Simulation summary

formula  symmetry  system  theory  remark  result
Ru(0001), with a full layer of H in fcc hollows  -  C atom (in C10H31N5Ta, which has no bond to the surface; bonded to 3 H and N; one of 10 alike) of reacted Ta(NMe2)5 (turned into C10H31N5Ta (with H from the slab, with no bond to the surface)), coverage 0.99 per nm²  r²SCAN ΔSCF on r²SCAN+rVV10 geometries  not checked against measurements; other products may be lower  initial-state part of the C 1s shift (relative to C bonded to 3 H and N in gaseous Ta(NMe2)5, after adding the adsorbate-free surface's work function) 2.37 eV
Si(100)-(2×1) with every dimer capped by one NH$_2$ and one H, the NH$_2$ groups aligned on one side of the row  -  C atom (in CO; bonded to O, and to N and Si of the surface) of reacted CO (turned into CH2NO (with NH2 from the slab, on Si)), coverage 0.85 per nm²  r²SCAN ΔSCF on r²SCAN+rVV10 geometries  not checked against measurements; other products may be lower  C 1s initial-state shift vs. O-bound C in CO(g) -0.62 eV
clean Co(0001)  -  C atom (in C2H5S; bonded to 3 H and C) of the adsorbed product of the step EtSH → SEt* + H* (EtSH dissociates at a bond to H), coverage 1.19 per nm²  r²SCAN ΔSCF on r²SCAN+rVV10 geometries  not checked against measurements; the product may have lower forms  initial-state part of the C 1s shift (relative to C bonded to 3 H and C in gaseous EtSH, after adding the adsorbate-free surface's work function) 1.15 eV
clean (010)-oriented NiSi surface (Pnma convention, b shorter than a and c)  -  C atom (bonded to 3 H and Si; one of 3 alike) of intact adsorbed SiHMe3, coverage 0.89 per nm²  r²SCAN ΔSCF on r²SCAN+rVV10 geometries  not checked against measurements; the thin slab distorts; the surface is metastable, as it has a lower form  initial-state part of the C 1s shift (relative to C bonded to 3 H and Si in gaseous SiHMe3, after adding the adsorbate-free surface's work function) 0.87 eV
amorphous Al$_2$O$_3$ surface with OH at an areal density of 7.2 nm⁻²  -  C atom (bonded to 2 O and C) of intact adsorbed EtCOOH, coverage 0.90 per nm²  r²SCAN ΔSCF on r²SCAN+rVV10 geometries  not checked against measurements; one small patch, and a learned potential made the glass; the surface is metastable, as it has a lower form  initial-state part of the C 1s shift (relative to C bonded to 2 O and C in gaseous EtCOOH) 1.24 eV
monoclinic ZrO2  P21/c  C on O's site next to C on O's site, charge -2, on the O site with 4 Zr at 2.15 to 2.27 Å and the O site with 3 Zr at 2.05 to 2.16 Å, atom: C with 1 C at 1.52 Å and 4 Zr at 2.14 to 2.73 Å, part of the defect  r²SCAN ΔSCF  such values missed their lab check  initial-state C 1s binding-energy shift with respect to the C interstitial with charge +4 -8.95 eV
bare RuAl(110) surface  -  C atom (bonded to 2 H and 2 C; one of 2 alike) of intact adsorbed BuSH, coverage 1.00 per nm²  r²SCAN ΔSCF on r²SCAN+rVV10 geometries  not checked against measurements; at best metastable, as a reacted form is lower  initial-state part of the C 1s shift (relative to C bonded to 2 H and 2 C in gaseous BuSH, 1.52 and 1.53 Å from its heavy neighbours, after adding the adsorbate-free surface's work function) 1.14 eV
α-cristobalite SiO2(101) with 4.9 single silanols per nm²  -  C atom (in a molecule with no bond to the surface; bonded to O and 2 C; one of 2 alike) of intact adsorbed hexafluoroacetylacetone (enol), coverage 0.61 per nm²  r²SCAN ΔSCF on r²SCAN+rVV10 geometries  not checked against measurements  initial-state part of the C 1s shift (relative to C bonded to O and 2 C in gaseous Hhfac, 1.31, 1.36 and 1.52 Å from its heavy neighbours) 0.65 eV
bare AlN(10$\bar{1}$0) surface  -  C atom (bonded to H and 2 C; C-C 1.38 to 1.39 Å; one of 2 alike) of intact adsorbed pyridine, coverage 1.08 per nm²  r²SCAN ΔSCF on r²SCAN+rVV10 geometries  not checked against measurements  initial-state part of the C 1s shift (relative to C bonded to H and 2 C in gaseous pyridine, 1.39 and 1.39 Å from its heavy neighbours) 1.50 eV
bare TiN(100)  -  C atom (bonded to 3 H and Al; one of 2 alike) of intact adsorbed AlMe2(OiPr), coverage 0.86 per nm²  r²SCAN ΔSCF on r²SCAN+rVV10 geometries  not checked against measurements  initial-state part of the C 1s shift (relative to C bonded to 3 H and Al in gaseous AlMe2(OiPr), after adding the adsorbate-free surface's work function) -0.22 eV
clean Rh(111)  -  C atom (in C8H10O2Ru; bonded to 3 C and Ru; one of 2 alike) of the adsorbed product of the step Ru(dmbd)(CO)3 → Ru(dmbd)(CO)2* + CO* (dmbd = 2,3-dimethylbutadiene), coverage 1.01 per nm²  r²SCAN ΔSCF on r²SCAN+rVV10 geometries  not checked against measurements; the product may have lower forms  initial-state part of the C 1s shift (relative to C bonded to 3 C and Ru in gaseous Ru(dmbd)(CO)3, after adding the adsorbate-free surface's work function) 0.49 eV
clean Cu(111)  -  C atom (in C8H8O2Ru; bonded to 2 H and 2 C; one of 2 alike) of reacted tricarbonyl(1,3-cyclohexadiene)ruthenium (split into C8H8O2Ru (on Cu) and CO (on Cu)), coverage 1.14 per nm²  r²SCAN ΔSCF on r²SCAN+rVV10 geometries  not checked against measurements; other products may be lower  initial-state part of the C 1s shift (relative to C bonded to 2 H and 2 C in gaseous Ru(chd)(CO)3, after adding the adsorbate-free surface's work function) 0.62 eV
bare hexagonal La2O3(0001)  -  C atom (in C3H9Si; bonded to 3 H and Si, and to La of the surface) of the adsorbed product of the step SiMe3(NMe2) → SiMe3* + NMe2*, coverage 0.83 per nm²  r²SCAN ΔSCF on r²SCAN+rVV10 geometries  not checked against measurements; the product may have lower forms  initial-state C 1s binding-energy shift vs. C bound to 3 H and Si in gas-phase (dimethylamino)trimethylsilane (DMATMS) 0.30 eV
bare W(110)  -  C atom (in C2H5Zn; bonded to 3 H and C) of reacted ZnEt2 (split into C2H5Zn (on W) and C2H5 (on W)), coverage 0.88 per nm²  r²SCAN ΔSCF on r²SCAN+rVV10 geometries  not checked against measurements; other products may be lower  initial-state part of the C 1s shift (relative to C bonded to 3 H and C in gaseous ZnEt2, after adding the adsorbate-free surface's work function) 0.64 eV
Mo(110)-(2×1) with 0.5 ML of O in threefold hollow sites  -  C atom (bonded to 3 H and N; C-N 1.45 Å) of intact adsorbed HfCp(NMe2)3, coverage 0.89 per nm²  r²SCAN ΔSCF on r²SCAN+rVV10 geometries  not checked against measurements; at best metastable, as a reacted form is lower  initial-state part of the C 1s shift (relative to C bonded to 3 H and N in gaseous HfCp(NMe2)3, after adding the adsorbate-free surface's work function) 1.08 eV
bare cubic TaN(100), distorted  -  C atom (bonded to 3 H and Si; one of 3 alike) of intact adsorbed SiMe3(NMe2), coverage 0.65 per nm²  r²SCAN ΔSCF on r²SCAN+rVV10 geometries  not checked against measurements; the thin slab distorts; the surface is metastable, as it has a lower form; the slab is probably too thin, so it may be 0.4 eV off; at best metastable, as a reacted form is lower  initial-state component of the C 1s chemical shift with respect to C with one Si and 3 H neighbours in N,N-dimethyltrimethylsilylamine vapour, after addition of the pre-adsorption surface work function 1.40 eV
bare β-Si$_3$N$_4$ (0001) surface  -  C atom (in C2H3O; bonded to O and C, and to N of the surface) of reacted acetic acid (split into C2H3O (on N and Si) and OH (on Si)), coverage 0.67 per nm²  r²SCAN ΔSCF on r²SCAN+rVV10 geometries  not checked against measurements; the surface is metastable, as it has a lower form; other products may be lower  initial-state C 1s binding energy shift with respect to C bound to 2 O and another C in gaseous AcOH 1.84 eV
clean Ir(111)  -  C atom (in C2H6NSi; bonded to 3 H and N; one of 2 alike) of reacted SiH3(NMe2) (split into C2H6NSi (on Ir) and 3 × H (on Ir)), coverage 0.98 per nm²  r²SCAN ΔSCF on r²SCAN+rVV10 geometries  not checked against measurements; other products may be lower  initial-state part of the C 1s shift (relative to C bonded to 3 H and N in gaseous SiH3(NMe2), after adding the adsorbate-free surface's work function) 1.55 eV
adsorbate-free (111) surface of CoSi$_2$ with Si/Co/Si as its top three atomic layers  -  C atom (bonded to 3 H and Si; one of 2 alike) of intact adsorbed SiMe2(NMe2)2, coverage 0.91 per nm²  r²SCAN ΔSCF on r²SCAN+rVV10 geometries  not checked against measurements  initial-state part of the C 1s shift (relative to C bonded to 3 H and Si in gaseous SiMe2(NMe2)2, after adding the adsorbate-free surface's work function) 2.48 eV
bare Si0.5Ge0.5(100), with buckled dimers (p(2×2))  -  C atom (bonded to H and 2 C) of intact adsorbed hexafluoroacetylacetone (enol), coverage 0.82 per nm²  r²SCAN ΔSCF on r²SCAN+rVV10 geometries  not checked against measurements; one random arrangement of the alloy  initial-state part of the C 1s shift (relative to C bonded to H and 2 C in gaseous Hhfac) -0.22 eV
4H-SiC  -  Ge incorporated on the Si sublattice neighboring interstitial H, 4H polytype, charge +1, on the Si site with 4 C at 1.89 to 1.90 Å, atom: C with 1 H at 1.11 Å, 3 Si at 1.93 to 2.03 Å and 1 Ge at 2.04 Å, 1.1 Å from the defect  r²SCAN ΔSCF  such values missed their lab check  C 1s initial-state CLS vs. the equivalent site in defect-free bulk 1.52 eV; screening contribution to the C 1s binding-energy shift with respect to the corresponding site in the pristine crystal -0.05 eV
bare NiAl(110) surface  -  C atom (bonded to H, 2 C and Hf; one of 5 alike) of intact adsorbed HfCp(NMe2)3, coverage 1.08 per nm²  r²SCAN ΔSCF on r²SCAN+rVV10 geometries  not checked against measurements  initial-state part of the C 1s shift (relative to C bonded to H, 2 C and Hf in gaseous HfCp(NMe2)3, after adding the adsorbate-free surface's work function) 1.64 eV
monoclinic Ga$_2$O$_3$  -  C incorporated on the O sublattice neighboring a Ga interstitial, charge +3, on the Ga site with 4 O at 1.84 to 1.87 Å and the O site with 3 Ga at 1.84 to 1.94 Å, atom: C with 1 O at 1.56 Å and 3 Ga at 1.91 to 2.01 Å, part of the defect  r²SCAN ΔSCF  such values missed their lab check  initial-state C 1s binding-energy shift with respect to the C interstitial with charge +4 -6.29 eV
SiO$_2$ on 4H-SiC(0001) and (000-1) (model 4)  -  C atom (bonded to 3 Si at 1.78 to 1.79 Å; 2.1 Å from the defect's centre; 3.1 Å into the 4H-SiC from the interface at the C face (000-1) of 4H-SiC) at a Si vacancy (charge -3; spin moment 1 μB; 3.9 Å into the 4H-SiC from the interface at the C face (000-1) of 4H-SiC) in a stack  PBEsol ΔSCF on HSE06 geometries  atoms' shifts narrowly missed their lab check; one small model of the interface  C 1s chemical shift due to initial-state effects, relative to the same atom in the defect-free system -2.50 eV; C 1s ΔBE, final-state part (with defect minus without, same atom) -0.34 eV
hydroxylated monoclinic HfO$_2$($\bar{1}$11) surface (2.3 terminal OH/nm², 2.3 bridging OH/nm²)  -  C atom (bonded to O and Mo, and to O of the surface) of intact adsorbed Mo(CO)6, coverage 0.76 per nm²  r²SCAN ΔSCF on r²SCAN+rVV10 geometries  not checked against measurements; a bond of the surface opens  initial-state part of the C 1s shift (relative to C bonded to O and Mo in gaseous hexacarbonylmolybdenum) 0.11 eV